Calculated properties

VMoPt₄Si₆ [Pm], neutral Si vacancy defect (site 5 of 6), supercell size: 24 atoms; PBEsol; density of states within about 0.4 eV of the Fermi level 0.418 states/eV per atom